Computed values

* sodium orthothioborate in C2/c, No. 15: hybrid DFT (HSE06) calculated minimum vertical gap between the valence and conduction bands 3.72 eV
* Sr2P2S6 in P21/c: hybrid DFT (HSE06) calculated minimum vertical gap between the valence and conduction bands 4.31 eV, density 2.92 g/cc, energy above the lowest-energy combination of other phases -46 meV atom⁻¹
* MgAl2GeN4 in Pmn21, No. 31: hybrid DFT (HSE06) calculated minimum vertical gap between the valence and conduction bands 4.87 eV, density 3.90 g/cc, energy above the lowest-energy combination of other phases 6 meV atom⁻¹
* MgSb2(PO4)2(OH)2 in P1: hybrid DFT (HSE06) calculated minimum vertical gap between the valence and conduction bands 4.89 eV
* strontium fluorosilicate in R-3m, No. 166: hybrid DFT (HSE06) calculated minimum vertical gap between the valence and conduction bands 10.20 eV
* Ca2Fe7O11 in C2/m, No. 12: hybrid DFT (HSE06) calculated minimum vertical gap between the valence and conduction bands 1.51 eV, density 5.08 g/cc, energy above the lowest-energy combination of other phases 22 meV atom⁻¹
* Ag2BeSiTe4 in I-4, No. 82: hybrid DFT (HSE06) calculated minimum vertical gap between the valence and conduction bands 1.86 eV
* swedenborgite BaCaFe4O7 in Pna21, No. 33: r²SCAN+U calculated minimum vertical gap between the valence and conduction bands 1.71 eV